DFT results

R-3m Ba3Nb2O8(0001) on Pmc21 InGaN2(100) [wurtzite (11-20)] by r²SCAN+rVV10 with HSE06 band edges => valence offset (film less substrate) -2.44 eV, conduction offset (film less substrate) 2.15 eV
orthorhombic LaOS(201) grown on cubic CaF2(110) by r²SCAN+rVV10 with HSE06 band edges => valence offset (film less substrate) 4.98 eV, conduction offset (film less substrate) -2.00 eV
orthorhombic Ta3N5(001) grown on orthorhombic ScAlN2(100) [wurtzite (11-20)] by r²SCAN+rVV10 with HSE06 band edges => valence offset (film less substrate) -0.46 eV, conduction offset (film less substrate) -2.44 eV
C2/m Y2Si2O7(010) on Fm-3m Mg2Sn(110) by r²SCAN+rVV10 with HSE06 band edges => valence offset (film less substrate) -4.70 eV, conduction offset (film less substrate) 1.87 eV